First-principles data

According to TASK, C_O near the a-SiO2/a-InGaZnO4 interface (1.7 Å into the a-InGaZnO4 from interface 1) (remark: one site in one model; the glass itself may hold the carrier; includes a wider rearrangement of the stack; the same calculation in HSE06 missed its lab check) has a +2/-1 trap level above the valence band edge of amorphous InGaZnO4 of 1.99 eV.

According to r2SCAN, oxygen-vacancy–selenium complex near the interface of an amorphous Al2O3 film on amorphous InGaZnO4 (0.2 Å into the a-InGaZnO4 from interface 1) (remark: one site in one model; a metastable level in HSE06; the glass itself may hold the carrier; the passivant doesn't stay bonded at the defect; includes a wider rearrangement of the stack; its depth differs with its charge; the same calculation in HSE06 missed its lab check) has a +5/+4 trap level above the valence band edge of amorphous InGaZnO4 of 0.16 eV.

According to HSE06, Ga on Hf's site near the interface of amorphous HfO2 on amorphous InGaZnO4 (1.7 Å into the amorphous HfO2 from interface 2, at a site bonded to 6 O) (remark: one site in one model; a metastable level; involves a charge at which the stack's own anions bond to each other; this method missed its lab check) has a +1/0 trap level above the valence band edge of amorphous InGaZnO4 of 2.17 eV, a thermodynamic transition level (+1/0), energy below the conduction band minimum of amorphous InGaZnO4 of 0.45 eV, a +1/0 trap level above the valence band edge of amorphous HfO2 of 1.69 eV and a thermodynamic transition level (+1/0), energy below the conduction band minimum of amorphous HfO2 of 3.87 eV.